Calculated properties

We ran DD-RSH-CAM on Si on Se's site in GeAsSe (Pnna) and found that its Si–Ge nearest-neighbour bond length for charge +2 is 2.33 angstrom, its magnitude of the Si displacement from its lattice site for defect charge +2 is 1.09 angstrom, its Si–Ge nearest-neighbour bond length for charge 0 is 2.36 angstrom, its magnitude of the Si displacement from its lattice site for defect charge 0 is 0.76 angstrom, its Si–Ge nearest-neighbour bond length for charge -2 is 2.40 angstrom and its magnitude of the Si displacement from its lattice site for defect charge -2 is 0.37 angstrom.